[r2SCAN+U shifted to the HSE06 gap] CaZnMn(AsO4)2(OH)·H2O (space group P1, #1): absorption threshold for vertical transitions at α = 1 μm⁻¹ = 3.56 eV, calculated E_onset − Eg = 0.08 eV, absorption threshold for vertical transitions at α = 10 μm⁻¹ = 4.82 eV, direct-transition absorption coefficient α(589 nm) = 0.00 per μm, ideal PCE at 0.5 μm absorber thickness (direct transitions only) = 0.2 %
[HSE06] BiMnGaO5 (space group Pbam, #55): calculated minimum vertical gap between the valence and conduction bands = 2.44 eV, calculated electronic band gap Eg with SOC included = 2.17 eV
[r²SCAN] Ni5Pt (space group Amm2, #38): Ni-projected spin moment magnitude from a calculation with spin-orbit coupling = 0.85 μB, Pt-projected spin moment magnitude from a calculation with spin-orbit coupling = 0.36 μB, total ms (with SOC) = 4.23 μB per formula unit
[r²SCAN] Ca6IrAg5 (space group Cmmm, #65): L* = 82, redness (a*) = 0.00, yellowness (b*) = 5, CIELAB chroma = 5
[r²SCAN] Zr2TiNiIr2Al3 (space group Amm2, #38): main component Vzz of the EFG tensor at Zr = 6.49 ×10²¹ V/m², η of the EFG at Zr = 0.31, Zr NQCC (absolute value) = 27.6 MHz, maximum zirconium nuclear quadrupole resonance (NQR) frequency = 8.13 MHz, main component Vzz of the EFG tensor at Ti = 3.68 ×10²¹ V/m², η of the EFG at Ti = 0.22
[r²SCAN] SrRh2GaSi (space group P4/nmm): bare Drude plasma energy = 4.23 eV, unscreened plasma energy (minimum over polarisation directions) = 3.76 eV, energy of the lowest-lying plasmon = 14.02 eV, plasmonic FOM (−Re ε/Im ε) at 633 nm = 0.45, opaque-surface solar absorptance α_sol = 39 %, light transmittance τv of a 10 nm layer = 31 %
[r²SCAN] SrPdIn (space group Pnma, #62): average Sr Bader charge = 1.33 e, average Pd Bader charge = -1.21 e, average In Bader charge = -0.11 e
[r²SCAN] Y3RhZn8 (space group R3m): interband part of Im ε(ω) at a photon energy of 3 eV = 13, interband part of Im ε(ω) at a photon energy of 5 eV = 7.7
[r2SCAN+U] LaCr3Ti4O12 (space group Im-3): enthalpy of formation = -3.0 eV per atom
[r²SCAN] SrCuF6 (space group P-1, #2): C24 = 10.9 GPa, C25 = -5.0 GPa, C26 = -4.7 GPa, C34 = 17.5 GPa, C35 = -12.0 GPa, C36 = -1.7 GPa
[r2SCAN+rVV10] Cs5GeP3 (space group Pnma): enthalpy of formation = -0.5 eV per atom
[r²SCAN] LaTa2Co9 (space group R-3m): dNN(Co–Co) = 2.36 Å, nearest-neighbour bond length d(Ta–Co) = 2.77 Å, nearest-neighbour bond length d(La–Co) = 2.80 Å
[r²SCAN] SrCaCuF6 (space group P-31c): valence-band effective DOS at 300 K = 1.4e+21 cm^-3, VB1–VB2 splitting in the spin channel of the VBM = 0.00 eV, absolute VBM↑–VBM↓ separation = 0.71 eV
[r²SCAN] Ni4Be3Si (space group R-3m): volume per atom = 9 Å³ per atom
[r²SCAN] CaSc2In9 (space group P4/mmm, #123): intensity reflection coefficient at 450 nm = 64 %, intensity reflection coefficient at 550 nm = 73 %, intensity reflection coefficient at 633 nm = 75 %, intensity reflection coefficient at 650 nm = 75 %
[r2SCAN+rVV10] NaAgSnCl4 (space group Imma, #74): electron effective mass along the b axis = 0.37 m₀, electron m* (∥ a) = 0.99 m₀, c-axis electron effective mass = 1.2 m₀
[r²SCAN] K2AmTe3O12 (space group R-3m, #166): nearest-neighbour bond length d(Te–O) = 1.88 Å, nearest-neighbour bond length d(Am–O) = 2.19 Å, nearest-neighbour bond length d(K–O) = 3.02 Å
[r2SCAN+U] MnGe2O6 (space group P42/mnm): 2p-projected electron count per O site in the occupied bands = 5.0, band center ε_2p − E_VBM of occupied O states = -3.44 eV
[r2SCAN+rVV10] BaLaS2 (space group P63/mmc, #194): C_abs/V of a small sphere in water (400–700 nm) = 9.6 μm²/μm³, C_abs/V of a small sphere in water (700–1350 nm) = 30 μm²/μm³
[r2SCAN with spin–orbit coupling] C34H28N4 (space group C2/m, #12): r2SCAN-calculated gap including spin-orbit effects = 1.02 eV
[r²SCAN] CuAg6Zn5 (space group Immm, #71): copper 3d density of states at the Fermi energy per eV per copper atom = 0.073, silver 4d density of states at the Fermi energy per eV per silver atom = 0.039, zinc 3d density of states at the Fermi energy per eV per zinc atom = 0.005
[r²SCAN] Na2PbPuS4 (space group P2/m, #10): net magnetic moment μ = 0.0 μ_B/atom
[r²SCAN] Zn2MoO4(SeO3) (space group P21): 3d-projected electron count per Zn site in the occupied bands = 9.9, band center ε_3d − E_VBM of occupied Zn states = -3.93 eV, 4d-projected electron count per Mo site in the occupied bands = 3.4, band center ε_4d − E_VBM of occupied Mo states = -3.66 eV, 4p-projected electron count per Se site in the occupied bands = 2.1, band center ε_4p − E_VBM of occupied Se states = -4.64 eV
[r²SCAN] Ta4NbB6 (space group Cmmm, #65): C44 = 258 GPa, C55 = 270 GPa, C66 = 214 GPa
[r²SCAN] Sc2PTe (space group P63/mmc, #194): resistivity × MFP, worst axis = 218 ×10⁻¹⁶ Ω m²
[r²SCAN] Sr2AgBiO6 (space group P21/c, #14): splitting of the top two valence bands = 0.00 eV
[r²SCAN] K2Hg(NO3)2 (space group C2/m, #12): enthalpy of formation = -0.9 eV per atom
[r2SCAN+rVV10] Ba5SiO4Br6 (space group C2/c): electron effective mass mn* (density of states) = 0.56 m₀, effective conduction band density of states (300 K) = 1e+19 cm^-3, energy offset of the second conduction band from the first = 0.14 eV, hole effective mass mp* = 5.0 m₀, hole DOS effective mass = 4.0 m₀, valence-band effective DOS at 300 K = 2e+20 cm^-3
[r²SCAN] Pd5AlTe (space group P4/mmm, #123): shear modulus G = 44.7 GPa, E-modulus = 121 GPa, Poisson's coefficient ν = 0.36, ρ = 9.75 g/cm3, bulk modulus under hydrostatic loading = 141 GPa, elastic anisotropy index Aᵁ = 0.92
[r2SCAN+U] CsKNpCl6 (space group P-31c, #163): band center ε_5f − E_VBM of occupied Np states = -0.80 eV, 3p-projected electron count per Cl site in the occupied bands = 5.5, band center ε_3p − E_VBM of occupied Cl states = -1.50 eV
[r2SCAN+U shifted to the HSE06 gap] GaCrTeO6 (space group P42nm): ordinary-ray index of refraction at a wavelength of 589 nm = 2.02, refractive index along the c axis at 589 nm = 2.15
[HSE06] Sm2TiO5 (space group Pnma, #62) (remark: 4f levels left out): calculated minimum vertical gap between the valence and conduction bands = 5.28 eV; vs experiment: Sm2TiO5 (Pnma): optical gap 4.7 eV (film, 298 K, oxidised Sm/TiO2 bilayer on quartz, Tauc plot)